Computed values

Formula	System	Method	Remark	Change in electron barrier height upon doping [eV]
Sn substituting for Ge or Si at the PtSi(110)/Si0.5Ge0.5(111) interface	0.63×10¹⁴ cm⁻²	r2SCAN	the Fermi level reaches a band edge; an idealized interface; this method failed its lab check	0.00
Ga_Si at the NiSi(001)/Si(001) interface	1.12×10¹⁴ cm⁻²	HSE06	an idealized interface; the same calculation in r2SCAN failed its lab check	-0.07
Al in place of Si at the interface of Y3Si5(0001) on Si(111)	0.65×10¹⁴ per cm²	r2SCAN	an idealized interface; this method failed its lab check	0.12
Y impurity at the Ti site of the TiSi(001)/Si(111) heterointerface	1.95×10¹⁴ cm⁻²	r2SCAN	an idealized interface; this method failed its lab check	0.07
Pd(001) contact on GaAs(001) with Ga replaced by Zn at the interface	1.56×10¹⁴ cm⁻²	HSE06	a coarse k-mesh; an idealized interface; the same calculation in r2SCAN failed its lab check on Si and Ge	0.38
In_Si at the CoSi(001)/Si(001) interface	1.35×10¹⁴ cm⁻²	HSE06	an idealized interface; the same calculation in r2SCAN failed its lab check	0.26